{"formula": "Mg2Y3Au2AgIn", "sg": "Amm2", "case": "(110) surface, 3.8 Å film", "xc": "HSE06", "density of states within about 0.2 eV of the Fermi energy [states/eV per atom]": 0.735}
{"formula": "tetragonal ScHfGa6", "sg": "#123", "case": "neutral Ga vacancy (VGa) (next to 8 Ga and 4 Sc), 32-atom cell", "xc": "r2SCAN", "average displacement of first-nearest-neighbor atoms away from the defect site [Å]": -0.047, "maximum host-atom displacement [Å]": 0.084}
{"formula": "tetragonal CuHg2GaTe4", "sg": "#121", "case": "Pb at the Cu position (PbCu), 1 in 4", "xc": "WC", "computed HOMO-LUMO gap [eV]": 0.000}
{"formula": "cubic K2LaO6At", "sg": "#225", "case": "I at the At position (IAt), 1 in 4", "xc": "r2SCAN", "lattice parameter a [Å]": 8.628, "average distance from the dopant site to its 6 nearest neighbors [Å]": 1.894, "relative variation of the volume per atom [%]": -1.428}
{"formula": "FeCo3", "sg": "P-3m1", "xc": "SevenNet-l3i5 (machine-learned potential)", "remark": "without LO-TO splitting", "highest-frequency Γ mode without LO–TO splitting [cm⁻¹]": 396}
{"formula": "Ti2AlO5", "sg": "Cmcm", "case": "(001) surface, 4.8 Å film", "xc": "optPBE-vdW", "remark": "doubtful: it includes the strain energy of another functional's geometry", "surface energy γ [J/m²]": 1.54}
{"formula": "tetragonal Ta8Au(110) slab", "sg": "#139", "case": "6.8 Å film", "xc": "HSE06", "electron work function [eV]": 4.80}
{"formula": "monoclinic Li2PbGeS3Se(010) slab", "sg": "#8", "case": "18.4 Å film", "xc": "r2SCAN", "ionization energy [eV]": 5.33}
{"formula": "tetragonal Sr2As", "sg": "#139", "xc": "PBE0", "remark": "doubtful", "computed widest gap in the density of states around EF [eV]": 0.425}
{"formula": "triclinic Fe3Co3Ni", "sg": "#1", "xc": "PBEsol", "lattice parameter a [Å]": 2.418, "length of lattice vector b [Å]": 3.935, "lattice parameter c [Å]": 8.261}
{"formula": "Mg2MnCl6", "case": "neutral Cl vacancy (VCl) (next to 1 Mg and 2 Mn) in a sheet, 27-atom cell", "xc": "r²SCAN+rVV10", "M_tot per cell [Bohr magnetons]": 14, "largest local magnetic moment (spin contribution) [Bohr magnetons]": 4.563}
{"formula": "tetragonal BeZnGe2N4", "sg": "#82", "case": "Pb at the Ge position (PbGe) (site 2 of 2), 1 in 10", "xc": "r2SCAN", "lattice parameter a [Å]": 4.388, "lattice parameter c [Å]": 8.717, "average distance from the dopant site to its 4 nearest neighbors [Å]": 2.144, "relative variation of the volume per atom [%]": 2.514}
{"formula": "tetragonal ordered Hg0.4Zn0.6Te(100) slab", "sg": "#119", "case": "6.6 Å film", "xc": "PBEsol", "conduction band minimum below the vacuum level [eV]": 3.95}
{"formula": "orthorhombic Zn7S5Se2", "sg": "#44", "case": "neutral S vacancy (VS) (site 1 of 3), 28-atom cell", "xc": "HSE06", "average displacement of first-nearest-neighbor atoms away from the defect site [Å]": -0.232, "maximum host-atom displacement [Å]": 0.530}
{"formula": "tetragonal NaPoSe2(101) slab", "sg": "#141", "case": "10.7 Å film", "xc": "AM05", "density of states within about 0.2 eV of the Fermi energy [states/eV per atom]": 0.175}
{"formula": "tetragonal Mn2Ga5(100) slab", "sg": "#127", "case": "13.0 Å film", "xc": "r2SCAN", "electron work function [eV]": 4.18}
{"formula": "monoclinic La3SnO3", "sg": "#12", "case": "Ga at the Sn position (GaSn), 1 in 4", "xc": "PBEsol", "remark": "doubtful: the average over energy may be far from the value at the Fermi level itself, and can even change the other way", "density of states within about 0.4 eV of the Fermi energy [states/eV per atom]": 0.244}
{"formula": "triclinic Zn2Ga2Al3", "sg": "#2", "case": "neutral Ga vacancy (VGa), 28-atom cell", "xc": "PBEsol", "average displacement of first-nearest-neighbor atoms away from the defect site [Å]": -0.082, "maximum host-atom displacement [Å]": 0.159}
{"formula": "Hf4Ti2SiGe3", "sg": "Amm2", "xc": "r2SCAN", "density of states within about 0.4 eV of the Fermi energy [states/eV per atom]": 0.708, "arithmetic mean of the Voigt and Reuss shear moduli [GPa]": 99.96, "E_Hill [GPa]": 244.6, "enthalpy of mixing ΔH_mix from the P4/mbm end members Hf2TiSi2 and Hf2TiGe2 [meV atom⁻¹]": 0.695, "Poisson's ratio (Voigt–Reuss–Hill average)": 0.223, "polycrystalline longitudinal sound velocity [km/s]": 5.323}
{"formula": "hexagonal ScPt2Zn3", "sg": "#191", "case": "neutral Sc vacancy (VSc), 36-atom cell, from the pure elements", "xc": "SCAN+rVV10", "remark": "doubtful: it includes the strain energy of another functional's geometry", "energy of formation [eV]": 4.63}
{"formula": "tetragonal ordered BeZnS0.5Te1.5", "sg": "#115", "case": "neutral Te antisite on the Be site (TeBe), 32-atom cell, from the pure elements", "xc": "PET-OMAD-S (machine-learned potential)", "energy of formation [eV]": 2.90}
{"formula": "rhombohedral ordered InP0.75Sb0.25", "sg": "#160", "xc": "r²SCAN+D3(BJ)", "computed HOMO-LUMO gap [eV]": 0.000}
{"formula": "MgIr4Zn2Ga", "sg": "P4/mmm", "case": "Si substituting for Ga, 1 in 4", "xc": "GAM", "remark": "doubtful: it includes the strain energy of another functional's geometry", "substitution energy E_sub [eV]": -1.54}
{"formula": "hexagonal Sr2Zn6Ga3", "sg": "#189", "xc": "MACE-MPA-0 (machine-learned potential)", "arithmetic mean of the Voigt and Reuss shear moduli [GPa]": 21.50, "E_Hill [GPa]": 55.14, "stiffness matrix element C11 [GPa]": 75.00, "stiffness matrix element C12 [GPa]": 29.59, "stiffness matrix element C13 [GPa]": 24.30, "stiffness matrix element C33 [GPa]": 73.97}
{"formula": "hexagonal LaSF(11-20) slab", "sg": "#187", "case": "16.4 Å film", "xc": "PBEsol", "ionization energy [eV]": 5.02}
{"formula": "rhombohedral ordered Mg0.25Hg0.25Zn0.5S", "sg": "#160", "xc": "PET-OMat-S (machine-learned potential)", "E_f [eV/atom]": -0.77}
{"formula": "rhombohedral NaRhSe2", "sg": "#160", "xc": "PBEsol", "arithmetic mean of the Voigt and Reuss shear moduli [GPa]": 22.98, "E_Hill [GPa]": 61.10, "stiffness matrix element C11 [GPa]": 120.3, "stiffness matrix element C12 [GPa]": 45.95}
{"formula": "Sr2Si2S3O3", "sg": "Fmmm", "xc": "r2SCAN", "theoretical density [g/cm^3]": 4.217, "⟨dNN⟩ [Å]": 2.195, "lattice parameter a [Å]": 7.105, "length of lattice vector b [Å]": 8.771, "lattice parameter c [Å]": 9.495, "average nearest-neighbor distance around O (CN = 2) [Å]": 1.852}
{"formula": "tetragonal Nb3Mo9Al4", "sg": "#115", "case": "neutral Mo vacancy (VMo) (site 3 of 3), 32-atom cell, from the pure elements", "xc": "AM05", "remark": "doubtful: it includes the strain energy of another functional's geometry", "energy of formation [eV]": 3.30}
{"formula": "hexagonal NpIrSn(10-10) slab", "sg": "#189", "case": "6.3 Å film", "xc": "optPBE-vdW", "density of states within about 0.2 eV of the Fermi energy [states/eV per atom]": 1.840, "spin polarisation of the electronic states near the Fermi level [%]": 62.75, "largest local magnetic moment (spin contribution) [Bohr magnetons]": 3.785}
{"formula": "rhombohedral MgAl10O16", "sg": "#160", "case": "neutral Mg antisite on the Al site (MgAl) (site 3 of 6), 27-atom cell", "xc": "WC", "M_tot per cell [Bohr magnetons]": 1, "largest local magnetic moment (spin contribution) [Bohr magnetons]": 0.079}
{"formula": "β-cristobalite SiO2", "sg": "#122", "case": "Pd at the Si position (PdSi), 1 in 16", "xc": "PBEsol+SOC", "M_tot per cell [Bohr magnetons]": 1.985, "largest local magnetic moment (spin contribution) [Bohr magnetons]": 0.869, "magnitude of the largest atomic orbital magnetic moment [Bohr magnetons]": 0.019}